Calculated properties

β-Mn$_{3}$Al$_{9}$Si, (10-11)-oriented surface, terminated by Si over Al and, on the other side, terminated by Al over 2 Mn by r2SCAN => average surface energy 1.54 J m⁻², average of the principal surface stresses (mean of both faces, tension positive) 1.6 N/m
La$_{2}$Ni$_{2}$GeSi (P-6m2, No. 187), (0001)-oriented surface, terminated by La over NiSi and, on the other side, terminated by NiGe over La by r2SCAN => average surface energy 1.43 J m⁻², average of the principal surface stresses (mean of both faces, tension positive) 0.7 N/m
Co$_{4}$Ni$_{3}$ (Immm, No. 71), (001)-oriented surface, terminated by Ni over Co, Ni, Co and Ni and, on the other side, terminated by Co over Co by r2SCAN => average surface energy 2.63 J m⁻², average of the principal surface stresses (mean of both faces, tension positive) 1.5 N/m
Cr$_{3}$GeN (P-42$_{1}$m, No. 113), (001)-oriented surface, terminated by Ge over 2 Cr and, on the other side, terminated by 2 Cr over 2 N by r2SCAN => average surface energy 1.43 J m⁻², average of the principal surface stresses (mean of both faces, tension positive) 2.0 N/m
ScAl3N4 (Cm), (001) surface, ending in N over Al by r2SCAN => average surface energy 2.57 J m⁻², average of the principal surface stresses (mean of both faces, tension positive) 1.1 N/m
NdScSb (I4/mmm, No. 139), (101)-oriented surface, terminated by Sb over Sc and, on the other side, terminated by Nd over Sc by r2SCAN+rVV10 => average surface energy 1.31 J m⁻², average of the principal surface stresses (mean of both faces, tension positive) 1.3 N/m
SmRhIn (P-62m), (11-21) surface, ending in 2 Rh over 2 Sm and, on the other side, ending in RhIn over Sm by r2SCAN => average surface energy 1.12 J m⁻², average of the principal surface stresses (mean of both faces, tension positive) 1.2 N/m
LiNb$_{10}$O$_{18}$ (P2$_{1}$/c, No. 14), (011)-oriented surface, terminated by NbO$_{4}$ over Nb and, on the other side, terminated by Li$_{2}$O$_{2}$ over NbO$_{4}$ by r2SCAN => average surface energy 1.00 J m⁻², average of the principal surface stresses (mean of both faces, tension positive) 0.1 N/m
Ba$_{3}$SrS$_{4}$ (P4/mmm, No. 123), (001)-oriented surface, terminated by BaS over SrS and, on the other side, terminated by BaS over BaS and SrS by r2SCAN+rVV10 => average surface energy 0.45 J m⁻², position of filled surface states above the valence band edge 0.18 eV, average of the principal surface stresses (mean of both faces, tension positive) 0.7 N/m
Zr$_{3}$Pt$_{4}$ (R-3, No. 148), (10-11)-oriented surface, terminated by Pt over Zr, Zr, Pt and Pt and, on the other side, terminated by Pt over Zr$_{2}$Pt by r2SCAN => average surface energy 1.88 J m⁻², average of the principal surface stresses (mean of both faces, tension positive) 1.7 N/m
Sr2Ir4AlSi3 (P-4m2), (101) surface, ending in 2 Sr over IrSi and, on the other side, ending in IrAl over IrSi by r2SCAN => average surface energy 1.53 J m⁻², average of the principal surface stresses (mean of both faces, tension positive) 2.0 N/m
YZr$_{3}$Ir$_{2}$ (Pmc2$_{1}$, No. 26), (001)-oriented surface, terminated by Zr over Ir, Ir, Zr and Zr and, on the other side, terminated by Y over Zr by r2SCAN => average surface energy 1.76 J m⁻², average of the principal surface stresses (mean of both faces, tension positive) 2.7 N/m